crystal & space group & system & functional & remark & result & lab value \\
\hline
fluorite-type platinum dialuminide & - & uniaxial strain ∥ [111]: +2%, transverse dimensions constant & hybrid DFT (HSE06) & - & theoretical band gap 0.00 eV & unstrained PtAl2 (Fm-3m): band gap 0 eV (a metal, no gap) \\
Mg3NbIr4 & I41/amd & - & PET-OMat-S (machine-learned potential) & - & volume 15.4 Å³/atom & - \\
RbClF₆ & R-3m, No. 166 & - & BEEF-vdW & - & theoretical smallest direct gap 3.130 eV & - \\
niobium hafnium boride (NbHfB₂) & Amm2, No. 38 & - & SCAN & doubtful: it includes the strain energy of another functional's geometry & formation energy -0.77 eV/atom & - \\
lithium cadmium nitride (Li₄CdN₂) & C2/m, No. 12 & (0001) in-plane biaxial strain of -2.4% & DFT (LDA) & doubtful & electron effective mass 0.62 m_e & - \\
Mn2CoCd & F-43m & - & DFT-PBEsol & not the ground state & formation energy 0.43 eV/atom & - \\
indium orthoniobate & P-1, No. 2 & - & HISS & - & theoretical band gap 4.92 eV & - \\
Ni-Au-Cu-In compound NiAu₂CuIn₂ & P3m1, No. 156 & - & DFT (LDA) & doubtful: it includes the strain energy of another functional's geometry & formation energy -0.06 eV/atom & - \\
scandium tin selenide (Sc₄SnSe₃) & Cmmm, No. 65 & - & PET-OMat-S (machine-learned potential) & - & lowest optical phonon at the zone centre (negative if imaginary) 78.03 cm⁻¹ & - \\
beta-O & R-3m & - & rVV10 & - & theoretical band gap 1.14 eV & - \\
Mg-In-Sn compound Mg₄In₃Sn & P4/mmm, No. 123 & - & MS1 & doubtful & density of states within about 0.2 eV of the Fermi level 0.400 states/eV per atom & - \\
MgSc₂SiO₆ & R-3, No. 148 & - & DFT (r2SCAN) & - & formation energy -3.36 eV/atom & - \\
strontium vanadium oxide (SrV₃O₈) & P2₁/m, No. 11 & - & DFT (r2SCAN) & - & density 3.962 g/cm³; mean distance to the nearest neighbour 1.751 Å; lattice constant a 7.379 Å; lattice constant b 5.532 Å; lattice constant c 8.028 Å; β of the conventional cell 109.5 ° & - \\
Ba₂NiO₂F₂ & I4/mmm, No. 139 & - & SCAN+rVV10 & doubtful: it includes the strain energy of another functional's geometry & formation energy -2.90 eV/atom & - \\
Ta-W-Fe compound Ta₅WFe₄ & P4/mmm, No. 123 & pressure: 3 GPa & DFT (r2SCAN) & - & density of states within about 0.2 eV of the Fermi level 0.670 states/eV per atom; spin polarisation near the Fermi level 30.49 %; largest spin moment on one atom 1.647 μB & - \\
Hf₈Co₄As₃P & Cm, No. 8 & - & hybrid DFT (HSE06) & doubtful: it includes the strain energy of another functional's geometry & formation energy -0.73 eV/atom & - \\